half-Heusler hafnium nickel tin (space group No. 216), temperature: 300, doping: 20 / a constant relaxation time in r2SCAN with spin-orbit coupling / Seebeck coefficient with 10²⁰ electrons per cm³ at 300 K from the bands alone -168 μV/K / Seebeck coefficient with 10²⁰ holes per cm³ at 300 K from the bands alone 194 μV/K
LuAl3C3 (space group No. 194), temperature: 300, doping: 20 / a constant relaxation time in r2SCAN with spin-orbit coupling / Seebeck coefficient with 10²⁰ electrons per cm³ at 300 K from the bands alone -109 μV/K / Seebeck coefficient with 10²⁰ holes per cm³ at 300 K from the bands alone 72 μV/K
telluronevskite (Bi3TeSe2) (space group P-3m1), temperature: 300, doping: 20 / a constant relaxation time in r2SCAN with spin-orbit coupling / Seebeck coefficient with 10²⁰ electrons per cm³ at 300 K from the bands alone -93 μV/K / Seebeck coefficient with 10²⁰ holes per cm³ at 300 K from the bands alone 110 μV/K